First-principles data

columbite magnesium metaniobate was studied in DD-RSH-CAM with spin-orbit coupling, where its computed excess of the least direct gap over the band gap by DD-RSH-CAM equals 0.00 eV. Within DD-RSH-CAM with spin-orbit coupling, Sr4V2O4(Se2O5)(SeO3)4 [No. 43] is found to have a computed excess of the least direct gap over the band gap by DD-RSH-CAM of 0.00 eV. Within DD-RSH-CAM with spin-orbit coupling, MgZnGe2As4 [No. 17] is found to have a computed excess of the least direct gap over the band gap by DD-RSH-CAM of 0.00 eV. Bi4Ti3O12 [I-43d] was studied in DD-RSH-CAM with spin-orbit coupling, where its computed excess of the least direct gap over the band gap by DD-RSH-CAM equals 0.28 eV. Within DD-RSH-CAM with spin-orbit coupling, BaYAlTiO6 [No. 7] is found to have a computed excess of the least direct gap over the band gap by DD-RSH-CAM of 0.00 eV. Within DD-RSH-CAM with spin-orbit coupling, GaAlSb2 (gallium aluminum antimonide) [No. 115] is found to have a computed excess of the least direct gap over the band gap by DD-RSH-CAM of 0.17 eV. Within DD-RSH-CAM with spin-orbit coupling, Bi2HgO4 (bismuth mercury oxide) [No. 12] is found to have a computed excess of the least direct gap over the band gap by DD-RSH-CAM of 0.29 eV. Within DD-RSH-CAM, SiC (carborundum) [No. 164] is found to have a computed excess of the least direct gap over the band gap by DD-RSH-CAM of 1.63 eV. Cu2ZnGaAlSe5 [No. 1] was studied in DD-RSH-CAM with spin-orbit coupling, where its computed excess of the least direct gap over the band gap by DD-RSH-CAM equals 0.00 eV. Within DD-RSH-CAM with spin-orbit coupling, Zn2HfTiN4 [Pc] is found to have a computed excess of the least direct gap over the band gap by DD-RSH-CAM of 0.00 eV. BiAuO3 [Pbcm] was studied in DD-RSH-CAM with spin-orbit coupling, where its computed excess of the least direct gap over the band gap by DD-RSH-CAM equals 0.41 eV. molybdomenite (lead(II) selenite) was studied in DD-RSH-CAM with spin-orbit coupling, where its computed excess of the least direct gap over the band gap by DD-RSH-CAM equals 0.00 eV. Within DD-RSH-CAM with spin-orbit coupling, CuBe2BSe4 [No. 121] is found to have a computed excess of the least direct gap over the band gap by DD-RSH-CAM of 0.00 eV. Within DD-RSH-CAM with spin-orbit coupling, RbLaIn4I8 [Pnnm] is found to have a computed excess of the least direct gap over the band gap by DD-RSH-CAM of 0.03 eV. Within DD-RSH-CAM with spin-orbit coupling, Ag2SeO3 (silver(I) selenite) [No. 14] is found to have a computed excess of the least direct gap over the band gap by DD-RSH-CAM of 0.12 eV. BeI2 (beryllium diiodide) [No. 33] was studied in DD-RSH-CAM with spin-orbit coupling, where its computed excess of the least direct gap over the band gap by DD-RSH-CAM equals 0.13 eV.